{"formula": "TaAs (tantalum arsenide)", "sg": "I4₁md", "case": "biaxial ε∥ = -0.8%, (001) plane", "xc": "PET-OMat-S (machine-learned potential)", "energy difference ΔE with respect to the unstrained lattice [meV/atom]": 2.142, "mean biaxial stress (tension positive) [GPa]": -2.509}
{"formula": "GaInN₂", "sg": "Pmn2₁", "case": "uniaxial strain ∥ [010]: +1%", "xc": "GGA-PBE", "energy difference ΔE with respect to the unstrained lattice [meV/atom]": 0.844, "uniaxial stress (+ tensile, − compressive) [GPa]": 2.065}
{"formula": "Al₅InN₆", "sg": "P3m1", "xc": "rev-vdW-DF2", "E_f [eV/atom]": -1.30}
{"formula": "AlRhRuTa", "sg": "P4mm", "xc": "r²SCAN", "density of states within about 0.2 eV of the Fermi energy [states/eV per atom]": 0.545, "mean magnitude of the group velocity on the Fermi surface [10⁵ m/s]": 4.431}
{"formula": "Ta2WC3", "sg": "C2/m", "case": "-1% biaxial strain in the (001) plane", "xc": "GGA-PBEsol", "a-axis lattice constant [Å]": 13.44, "b lattice parameter [Å]": 3.089, "unit-cell edge length c [Å]": 6.262, "density [g cm⁻³]": 15.24, "avg. NN distance rNN [Å]": 2.178, "d_min(C–first shell) [Å]": 2.173}
{"formula": "Bi₂Ba₄O", "sg": "I4/mmm", "xc": "PET-OMat-S+D3(BJ) (machine-learned potential)", "V/N [Å3/atom]": 37.2}
{"formula": "GaIn₅As₂P₄", "sg": "P1", "xc": "GGA-PBEsol", "a-axis lattice constant [Å]": 6.801, "b lattice parameter [Å]": 7.174, "unit-cell edge length c [Å]": 7.174, "density [g cm⁻³]": 5.022, "avg. NN distance rNN [Å]": 2.483, "d_min(P–first shell) [Å]": 2.373}
{"formula": "GaNiMn₂N", "sg": "P4/mmm", "case": "+1.8% [001]/[100] shear strain", "xc": "GGA-PBEsol", "density of states within about 0.2 eV of the Fermi energy [states/eV per atom]": 0.558, "spin polarization near the Fermi level [%]": 0.95, "largest single-site spin moment (m_max) [μB]": 1.613, "energy difference ΔE with respect to the unstrained lattice [meV/atom]": 0.696, "τ [GPa]": 1.172}
{"formula": "SnCuO₂", "sg": "P4mm", "xc": "r2SCAN+D3(BJ)", "remark": "doubtful: it relaxed to a cell whose proportions differ from the given one's by over 8%", "density of states within about 0.2 eV of the Fermi energy [states/eV per atom]": 0.240, "mean magnitude of the group velocity on the Fermi surface [10⁵ m/s]": 5.086}
{"formula": "Sn₂ZnPt", "sg": "P3̄m1", "xc": "r²SCAN", "Fermi-level density of states [states/eV per atom]": 0.340, "mean magnitude of the group velocity on the Fermi surface [10⁵ m/s]": 10.28}
{"formula": "Zn₄MgO₅", "sg": "I4̄m2", "case": "uniaxial strain ∥ [001]: -1.5%", "xc": "GGA-PBEsol", "energy difference ΔE with respect to the unstrained lattice [meV/atom]": 0.506}
{"formula": "rhombohedral double perovskite BiBa₂SbO₆", "case": "biaxial ε∥ = -0.8%, (101̄0) plane", "xc": "GGA-PBEsol", "energy difference ΔE with respect to the unstrained lattice [meV/atom]": 0.756, "mean biaxial stress (tension positive) [GPa]": -1.291}
{"formula": "BiSbS3", "sg": "R3m", "xc": "PET-OMAD-S+D3(BJ) (machine-learned potential)", "C44 [GPa]": 32.94, "Poisson's ratio νH in the Hill approximation": 0.281}
{"formula": "Ni3PdGeSi3", "sg": "Pm", "xc": "revPBE", "density of states within about 0.2 eV of the Fermi energy [states/eV per atom]": 0.322}
{"formula": "Ta₂N (ditantalum nitride)", "sg": "I4₁/amd", "xc": "SCAN", "density of states within about 0.2 eV of the Fermi energy [states/eV per atom]": 0.355}
{"formula": "AlGaP₂", "sg": "Cm", "xc": "GGA-PBEsol", "density [g cm⁻³]": 3.247, "avg. NN distance rNN [Å]": 2.360, "a-axis lattice constant [Å]": 12.79, "b lattice parameter [Å]": 3.858, "unit-cell edge length c [Å]": 10.91, "lattice angle β of the conventional cell [°]": 115.2}